Formula, Symmetry, Theory, Bulk modulus [GPa]
rhombohedral PtGaO2 (platinum gallium oxide), "R-3m, no. 166", r²SCAN, 220
rhombohedral CuSb3P6O24, "R3, no. 146", r²SCAN, 74
CoGe, Pnma, r²SCAN, 149
NiPtGa6, C2/m, r²SCAN, 83